DFT results

formula, symmetry, method, ε2^inter(0.5 eV), ε2^inter(0.75 eV), ε2^inter(1 eV), ε2^inter(1.25 eV), ε2^inter(1.5 eV), ε2^inter(2 eV)
intermetallic V2Ni6Pd, C2/m, r2SCAN, 70, 57, 53, 52, 53, 53